Calculated properties

## gaseous RuH2(CO)3, name: tricarbonyldihydridoruthenium
ωB97M-V//ωB97X-D3(BJ) results
root-mean-square radius of the extra electron's orbital in the relaxed anion: 2.1 Å

## diamond cubic Si (Fd-3m), In on Si's site next to interstitial C, charge 0, spin 1/2, about Cs symmetry, nucleus: Si with 4 Si at 2.33 to 2.36 Å, 3.41 Å from the atom with the most spin, mean of 2 alike
DD-PBE0 on HSE06 geometries results
remark: sensitive to the k-mesh
net spin on the atom (in its Voronoi cell): 0.040 electrons

## free pair of neutral lithium and vanadium atoms, lowest electronic state found, head-on collision, by centre-of-mass energy
scalar-relativistic MP2 results
remark: not checked against measurements; less sure, as one determinant describes the pair poorly
distance of closest approach (at 1 eV): 1.725 Å

## hydroxyl-terminated MgO(111) with 13.1 bridging OH groups per square nanometer, C atom (in C2H5S, which has no bond to the surface; bonded to 3 H and C) of the adsorbed product of the step OH* + EtSH → SEt* + H2O, coverage 1.09 per nm²
r2SCAN+rVV10 results
remark: the product may have lower forms
shortest bond length C-H: 1.09 Å
longest bond length C-H: 1.10 Å
bond length C-C: 1.52 Å
height above the adsorbate-free surface's top heavy atom: 3.1 Å

## bare Mo(110), reaction Ru(tmm)(CO)3 → C7H5O3Ru* + H* (by C-H scission; Ru(tmm)(CO)3 = tricarbonyl(trimethylenemethane)ruthenium) at a full inhibitor layer of acetylacetone (enol) (bound by Hacac → C5H7O2* + ½ H2; 3.3 per nm²), less one molecule per cell,, 1.54 nm² cell, gas at 10 Pa
transition-state theory on rev-vdW-DF2//r2SCAN+rVV10 results
remark: not checked against measurements; assumes that the H is carried off; with estimated vibrations
log10 of the net rate per site in s⁻¹, ignoring competing reactions (150 °C): -4.6
log10 of the net rate per site in s⁻¹, ignoring competing reactions (250 °C): -4.4
log10 of the net rate per site in s⁻¹, ignoring competing reactions (350 °C): -4.1

## β-Ga2O3, P-for-O substitution, threefold (two tetrahedral Ga neighbors) O site, charge +1, P relaxed off the site, no free-carrier scattering, 1e20 defects/cm³, 300 K, relaxation-time approximation
PBEsol (partly with r2SCAN force constants) + T-matrix and Boltzmann transport results
remark: the same calculation in r2SCAN missed its lab check on dopants that give free carriers; the defect's scattering is probably a little low
phonon frequency (below which 50% of the heat is carried): 1.9 THz
phonon mean free path (below which 50% of the heat is carried): 78 nm

## HCOOH adsorbed on chlorinated rutile TiO2(110), with 2.6 terminal Cl and 2.6 bridging Cl per nm², coverage 0.87 per nm², intact
r2SCAN+rVV10 results
remark: not checked against measurements; depends on the slab's thickness
adsorption energy (negative if bound): -1.50 eV

## clean Cu(111) surface, Ta atom (bonded to 5 F, and to Cu of the surface) of intact adsorbed TaF5, coverage 1.14 per nm²
r2SCAN on r2SCAN+rVV10 geometries results
Bader charge of Ta (ground state): 3.00 e
Bader charge of Ta (with the core hole, counting its charge): 2.65 e
adsorbate's gain of Bader electrons with the core hole (which overstates the charge transfer): 1.05

## gas-phase dissociative ionization e⁻ + GaCl2(Me-amd) → GaCl2 + Me-amd⁺ (rearranged) + 2 e⁻, Me-amd: N,N'-dimethylacetamidinato
ωB97M-V//ωB97X-D3(BJ) results
remark: not checked against measurements
thermochemical threshold energy at 0 K: 12.29 eV

## reaction CClI(g) + e⁻ → CI⁺(g) + Cl(g) + 2e⁻
PBE0-D3(BJ)//ωB97X-D3(BJ) results
thermochemical threshold energy at 0 K: 12.17 eV

## amorphous oxide of In and Zn in the atomic ratio 1:1, H atom (neighbours Zn at 1.65 Å (which has 4 O), Zn at 1.81 Å (4 O); nearest O at 2.47 and 2.47 Å) at interstitial H (charge -1; as H on metal; nearest metals Zn at 1.7 Å, Zn at 1.8 Å, In at 2.8 Å, Zn at 2.9 Å and Zn at 3.1 Å)
LAK on r2SCAN geometries results
remark: such values missed their lab check, which had only other elements; a learned potential made the glass; usually not the lowest form at this charge
quadrupole coupling C_Q of ²H: 0.066 MHz
field-gradient asymmetry η: 0.09

## clean W(110) surface, reaction ethanedithiol → C2H5S2* + H* (by S-H scission; ethanedithiol = 1,2-ethanedithiol), 1.13 nm² cell
rev-vdW-DF2//r2SCAN+rVV10 results
remark: not checked against measurements
reaction energy (from the separated reactants to the adsorbed products): -4.23 eV

## GaN(0001) surface with spectator H adatoms away from the reaction site, reaction H2(g) + CH3* → H* + CH4(g) (exchange with a surface group; the molecule's H atom bonds to the surface group's C atom, and the rest of the molecule stays on the surface) at a surface Ga atom, H on three top atoms in four, a neighbouring Ga bears H, 1.05 nm² cell
transition-state theory on RPBE//r2SCAN+rVV10 results
remark: not checked against measurements
log10 of the rate of crossing the barrier in s⁻¹ (from the gas at 1 Torr, per free site, 700 °C): -2.6
log10 of the rate of crossing the barrier in s⁻¹ (from the gas at 1 Torr, per free site, 900 °C): -1.7
log10 of the rate of crossing the barrier in s⁻¹ (from the gas at 1 Torr, per free site, 1100 °C): -1.0

## amorphous WO3 with 4.1 OH per nm² (a model of tungsten's native oxide) versus amorphous HfO2 with 6.7 OH per nm², initial uptake of MoO2Cl2 after the inhibitor acetylacetone (enol) (100 Pa; a layer with a one-molecule gap in each cell wherever it stays), precursor at 10 Pa
transition-state theory on ωB97M-V//r2SCAN+rVV10 (no better than guessing on published processes) results
remark: r2SCAN+rVV10 missed its lab check on sticking probabilities; first steps on ideal surfaces, not a film's selectivity; one patch of a glass that a learned potential made; the limits are for a further step that takes 1 s or no time; this approach missed its lab check on selectivity; uptake on HfO2 is rough; uptake on oxidised W is rough
lower limit of log10 of the uptake rate on oxidised W over that on HfO2 (250 °C): -3.1
upper limit of log10 of the uptake rate on oxidised W over that on HfO2 (250 °C): -1.9

## amorphous Si3N4 with 4.3 NH2 and 4.3 NH per nm², reaction N-H* + Hf(NO3)4 → N-Hf(NO3)3* + HNO3 at a full inhibitor layer of acetylacetone (enol) (bound by Hacac + NH2* → C5H7O2* + NH3; 3.4 per nm²), less one molecule per cell,, 1.16 nm² cell, gas at 10 Pa
transition-state theory on optB88-vdW//r2SCAN+rVV10 results
remark: not checked against measurements; from a constrained structure, not a true saddle; its edge-sharing tetrahedra may be unusually reactive; one patch of a glass that a learned potential made; the slab has a lower form; the true top may be higher; with estimated vibrations
Arrhenius activation energy of the reaction from the adsorbed state (250 °C): 2.72 eV
log10 of the rate constant of the reaction from the adsorbed state in s⁻¹ (250 °C): -13.1
log10 of the reaction probability per collision (250 °C): -16.8

## the reaction Mo(NH)* → MoN* + H* on Mo/N-terminated β-Mo2N(001)
rev-vdW-DF2 results
N-H distance in the transition state (breaking bond): 1.45 Å
magnitude of the transition state's imaginary frequency (rigid slab): 1259 cm-1
net Bader charge on the adsorbate in the transition state: -0.45 e
zero-point correction to the forward barrier: -0.14 eV

## HfO2 (#29), C-for-O substitution, on the 4a site with 4 Hf + 3 O neighbours at a mean 2.33 Å
HSE06 results
remark: the host's gap may be too narrow
transition level above valence band (+4/+3): 2.90 eV
transition level below conduction band (+4/+3): 3.17 eV
transition level above valence band (-1/-2): 3.09 eV
transition level below conduction band (-1/-2): 2.98 eV

## an isolated pair of neutral O and As atoms, lowest electronic state found, relative to the separate atoms
scalar-relativistic LDA results
remark: not checked against measurements
interaction energy (0.15 Å apart): 8888.6 eV
interaction energy (0.2 Å apart): 5077.8 eV
interaction energy (0.25 Å apart): 3231.3 eV
interaction energy (0.3 Å apart): 2173.2 eV
interaction energy (0.35 Å apart): 1471.8 eV
interaction energy (0.4 Å apart): 1021.4 eV

## CCHCHCHC(C)O* + O* -> CCHCHCC(C)O* + OH* on Ir (211)
rev-vdW-DF2 results
remark: not checked against measurements
reaction energy (each species adsorbed separately): 0.16 eV

## adlayer of acac on Ni/Si-terminated NiSi(010) (axes b < a < c), 1.73 nm² cell, acac: acetylacetonate
rev-vdW-DF2 results
remark: not checked against measurements; a forced packing, past saturation
mean formation energy per adsorbate (4.0 per nm², against CH4(g), H2O(g) and H2(g)): 4.04 eV
mean formation energy per adsorbate (4.6 per nm², against CH4(g), H2O(g) and H2(g)): 4.45 eV

## alpha-Al2O3, F-for-O substitution, in the growth that favours it most, with chemical potentials relative to the elements of -5.17 eV for F and -5.51 eV for O
r2SCAN with HSE06 band edges results
remark: not checked against measurements
formation energy with Fermi level at valence band top (charge +1): -3.86 eV
formation energy with Fermi level at valence band top (charge -1): 11.48 eV
formation energy with Fermi level in mid gap: 0.20 eV

## gas-phase reaction SiMe3(O2CH) → SiMe3 + O2CH
a collision-limit estimate on PBE0-D3(BJ) results
remark: not checked against measurements
log10 of an upper bound on the high-pressure rate constant in s⁻¹ (200 °C): -34.8
log10 of an upper bound on the high-pressure rate constant in s⁻¹ (300 °C): -25.4
log10 of an upper bound on the high-pressure rate constant in s⁻¹ (400 °C): -18.8

## amorphous InGaZnO4 of low density (5.53 g/cm³), O atom (bonded to 1 In and 2 Ga; 2.96 Å from the defect) at interstitial H (charge -1; as a hydroxyl; nearest metals In at 2.5 Å, Ga at 2.5 Å, Ga at 2.6 Å, Zn at 2.6 Å and In at 3.1 Å)
HSE06 on r2SCAN geometries results
remark: such values missed their lab check; a learned potential made the glass; metals trap two of the electrons, and in HSE06 such forms are almost never as stable as charge +1; includes a lasting rearrangement of the glass; the sign means little, as η is near 1
quadrupole coupling C_Q of ¹⁷O: 5.03 MHz

## Ru(0001)-(2×2)-O (0.25 ML, hcp sites), reaction MoO2Cl2 → MoO2Cl* + Cl*, 1.01 nm² cell, gas at 10 Pa
transition-state theory on optB88-vdW//r2SCAN+rVV10 results
remark: r2SCAN+rVV10 missed its lab check on sticking probabilities; an upper limit; no saddle was found
log10 of the reaction probability per collision (250 °C): 0.0